Compound & Case & Theory & Remark & Transition-state energy referenced to the reactants at infinite separation [eV] & Activation barrier from the adsorbed state [eV] & Shift of the transition-state energy by the inhibitor, inhibited less uninhibited surface, each at its best site [eV] \\
\hline
model SiOCH: methylated a-SiO$_{2}$, 2.8 Si-CH$_{3}$ nm⁻², 1.4 OH nm⁻² & reaction O-H* + CoCp2 → O-Co(C5H5)* + CpH (CoCp2 = bis(cyclopentadienyl)cobalt) at a full inhibitor layer of acetic acid (bound by AcOH + OH* → C2H3O2* + H2O; 0.7 per nm²), surface cell area 1.45 nm² & HSE06-D3(BJ)//r²SCAN+rVV10 & not checked against measurements; from a constrained structure, not a true saddle; one patch of a glass that a learned potential made; the slab may have a lower form; the true top may be higher & 0.99 & 1.62 & 0.64 \\